DFT results

## c-ZrO2
AM05+SOC results
computed band gap: 3.32 eV
experiment: band gap = 5.8 eV (cubic fluorite, indirect)

## In2O3 (space group C2/m)
revPBE+D3 results
computed band gap: 0.84 eV
experiment: In2O3 (cubic, Ia-3): band gap = 2.8 eV (direct)

## tetragonal Pb2ZrNbO6 (space group P4/mmm, #123), under an applied pressure of 9 GPa
LAK results
computed band gap: 0.00 eV

## hexagonal BaAgAs (space group P6_3/mmc, #194), ε_biax = -1.5% in the (10-10) plane
HSEsol results
computed band gap: 0.59 eV

## ZnGa6SiN8 (space group P-42m), +1.2% shear strain between [110] and [001]
HSE06@PBE results
computed band gap: 3.12 eV

## trigonal GaAlN2 (space group P3m1, #156)
HSE06@PBE results
computed band gap: 3.88 eV

## NiPS3, atomically thin sheet
WC results
remark: doubtful
computed band gap: 0.00 eV

## fluorite-type ScH2 (space group Fm-3m), +1% biaxial strain in the (001) plane
LDA results
computed band gap: 0.00 eV